Calculated properties

Crystal, Symmetry, Method, θ_D from the mean sound velocity [K]
monoclinic SrAsH, P2₁/m, PBEsol+SOC, 273.2
orthorhombic TaPSe, Immm, DFT-PBEsol, 378.4
monoclinic AuGeSiP₃, Cm, DFT-PBEsol, 332.3
Be4SeTe3, P-4m2, DFT-PBEsol, 352.5
tetragonal Ba₂NaAuO₄, P4/mmm, CAM-B3LYP, 336.0
triclinic NaCuHgSiSSe₃, P1, DFT-PBEsol, 196.2
rhombohedral AuGeP, R3m, DFT-PBEsol, 251.9
trigonal ordered ZnSe₀.₂₅Te₀.₇₅, P3m1, DFT-PBEsol, 230.8
CaLaZnNbO6, P1, DFT-HSE06, 457.0
rhombohedral Rb₂InBiCl₆, R3, DFT-PBEsol, 124.9
orthorhombic Mg₂ZrGeN₄, Pmn2₁, DFT-PBEsol, 519.0
NiSc2SiO6, R-3, DFT-PBEsol, 629.4